Crystal & Symmetry & System & Method & Remark & Highest-frequency Γ mode without LO–TO splitting [cm⁻¹] & experiment \\
\hline
wurtzite beryllium oxide & - & +5.4% shear strain between [0001] and [1-100] & r2SCAN meta-GGA & without LO-TO splitting & 894 & unstrained BeO (bromellite, P63mc): highest zone-centre phonon 1097 cm⁻¹ (Raman) \\
MgCd3Zn2Se6 & P3m1 & +2.4% biaxial strain in the (11-20) plane & DFT (PBEsol) & without LO-TO splitting & 295 & - \\
Cd4HgS2Se3 & R3m & - & PET-OMAD-S (machine-learned potential) & without LO-TO splitting & 280 & - \\
CsTaN2 & Fd-3m & on the lattice of CsVN2 & DFT (PBEsol) & without LO-TO splitting & 1458 & - \\